We ran PBEsol on a B2NAs(010) slab (C2/m) (film thickness 5.3 Å) and found that its valence band maximum below the vacuum level is 5.2 eV.

We ran PBEsol on W3Mo (Cmmm) and found that its heat of formation is 0.0 eV atom⁻¹.

In experiments on C (graphene), the band gap is 0.0 eV (monolayer, large-area graphene, zero-gap). We ran rVV10 on a sheet of C (Fmmm) (5 layers) and found that its calculated energy band gap is 0.0 eV.

We ran PBE on Sc3AlN4 (scandium aluminum nitride) (R-3m) and found that its a-axis length is 3.125 Å, its c-axis length is 30.45 Å, its theoretical density is 4.213 g/cm³, its average nearest-neighbour interatomic distance is 2.194 Å and its minimum interatomic distance is 2.132 Å.

When a chlorine atom occupying a sulfur lattice site in Al2SeS (P-6m2) (substitution level 1/18) is calculated with PBE+D3(BJ), the calculated largest gap near E_F is 1.062 eV and the calculated occupied-unoccupied gap is 0.000 eV.

We ran PBE on SnGe2 (P-3m1) and found that its heat of formation is 0.0 eV atom⁻¹.

We ran PBEsol on Cs5KZnSe4 (Cc) and found that its effective mass of electrons is 0.26 m0.

We ran RPBE on a neutral silicon vacancy (4-fold site) in GeSi5N8 (R-3m) (28-atom cell, chemical potentials of the pure elements) (remark: doubtful: it includes the strain energy of another functional's geometry) and found that its formation energy is 9.4 eV.